Simulation summary

At the GFN1-xTB (tight binding) level, AsGa₂P in No. 156 (in the unit cell of In₂PAs) (remark: without LO-TO splitting) shows an ω_max(Γ) of 228 cm-1.